First-principles data

Cs2NaLiMn2Te4 (C222) / HSE06 (remark: not the ground state) / density: 4.353 g/cm3 / average nearest-neighbor distance ⟨d$_{NN}$⟩: 3.041 Å / unit cell dimension a: 6.665 Å / b lattice parameter: 15.74 Å / length of lattice vector c: 6.663 Å / mean Li–neighbor distance (4 nearest neighbors): 2.752 Å